DFT results

Crystal; System; Theory; Remark; Result
hydroxylated α-cristobalite SiO₂(101) (single silanols, 4.9 OH/nm²); "N atom (in C6H20Hf2N3O3; bonded to 2 C and Hf; one of 3 alike) of the adsorbed product of the step Hf-O-H* + Hf(NMe2)4 → Hf-O-Hf(NMe2)3* + HNMe2 (earlier: HfCl4 binds at O-H and loses Cl as HCl, then H2O replaces the grafted group's Cl with OH, releasing HCl (three times)), adsorbed at a surface density of 0.61 × 10¹⁴ per cm²"; PBEsol ΔSCF on r²SCAN+rVV10 geometries; "its lab check passed, but had no case like this; the product may have lower forms"; core-level N 1s binding energy (from the vacuum level of the adsorbate-free surface, calibrated to one measured line) 403.09 eV
β-Si3N4(0001) with 6.0 NH2 and 6.0 NH per nm²; "surface N atom (bonded to 2 H and Si, and to In of the adsorbate; donating an H bond to N; level with the adsorbate-free surface's top heavy atom) beside intact adsorbed InMe3, coverage 0.67 per nm²"; PBEsol ΔSCF on r²SCAN+rVV10 geometries; its lab check passed, but had no case like this; "core-level N 1s binding energy (from the vacuum level of the adsorbate-free surface, calibrated to one measured line) 402.37 eV; core-level N 1s binding-energy shift (relative to the substrate's own line) 1.82 eV"
fluorinated monoclinic HfO2(-111), with 18.3 F per nm²; "N atom (bonded to 2 C and Hf, and to Hf of the surface; N-C 1.48 to 1.49 Å, N-Hf 2.35 Å, N-surface Hf 2.16 Å) of intact adsorbed Hf(NMe2)4, coverage 0.76 per nm²"; r²SCAN ΔSCF on r²SCAN+rVV10 geometries; "its lab check passed, but had no case like this; the surface is metastable, as it has a lower form; a bond of the surface opens"; core-level N 1s binding energy (from the vacuum level of the adsorbate-free surface, calibrated to one measured line) 405.44 eV
AlN(10-10) with one NH₂ adsorbed at each top-layer Al site and one H at each top-layer N site; "surface N atom (bonded to H and Al, and to Hf of the adsorbate; accepting an H bond from N; level with the adsorbate-free surface's top heavy atom) beside the adsorbed product of the step N-H* + Hf(NEtMe)4 → N-Hf(NEtMe)3* + HNEtMe, adsorbed at a surface density of 1.08 × 10¹⁴ per cm²"; PBEsol ΔSCF on r²SCAN+rVV10 geometries; "its lab check passed, but had no case like this; the product may have lower forms"; "core-level N 1s binding energy (from the vacuum level of the adsorbate-free surface, calibrated to one measured line) 400.17 eV; core-level N 1s binding-energy shift (relative to the substrate's own line) -0.77 eV"
hydroxyl-covered (0001) face of alpha-Al₂O₃ bearing 15.3 bridged OH groups per square nanometre; "N atom (in C6H17HfN2O; bonded to 2 C and Hf; one of 2 alike) of the adsorbed product of the step O-Hf(NEtMe)3* + H2O → O-Hf(NEtMe)2(OH)* + HNEtMe (earlier: Hf(NEtMe)4 binds at O-H and loses NEtMe as HNEtMe), adsorbed at a surface density of 0.73 × 10¹⁴ per cm²"; r²SCAN ΔSCF on r²SCAN+rVV10 geometries; "its lab check passed, but had no case like this; the product may have lower forms"; core-level N 1s binding energy (from the vacuum level of the adsorbate-free surface, calibrated to one measured line) 401.42 eV
bare Si(100), with buckled dimers (p(2×2)); "N atom (in C8H24N4Ta; bonded to 2 C and Ta, and to Si of the surface) of reacted Ta(NMe2)5 (split into C6H18N3Ta (on Si) and 2 × C2H6N (on Si)), coverage 0.85 per nm²"; r²SCAN ΔSCF on r²SCAN+rVV10 geometries; "its lab check passed, but had no case like this; other products may be lower"; core-level N 1s binding energy (from the vacuum level of the adsorbate-free surface, calibrated to one measured line) 404.10 eV
Ru(0001) (clean surface); N atom (bonded to 2 H and C, and to Ru of the surface) of intact adsorbed MeNH2, adsorbed at a surface density of 0.99 × 10¹⁴ per cm²; PBEsol ΔSCF on r²SCAN+rVV10 geometries; its lab check passed, but had no case like this; core-level N 1s binding energy (from the Fermi level, calibrated to one measured line) 399.81 eV